Formula  Space group  Functional  Remark  Heat of formation [eV/atom]
cubic TiNi<sub>2</sub>Al  Fm-3m, #225  SevenNet-l3i5 (machine-learned potential)  -  -0.65
hexagonal Ta<sub>3</sub>Co<sub>3</sub>GeSi<sub>2</sub>  P-6, #174  DFT-PBE  doubtful: it includes the strain energy of another functional's geometry  -0.48
orthorhombic SbNbTe<sub>4</sub>  Imma, #74  DFT (r2SCAN)  -  -0.28
monoclinic NaLiLa<sub>2</sub>Sn<sub>4</sub>O<sub>12</sub>  Pm, #6  DFT-PBEsol  -  -2.25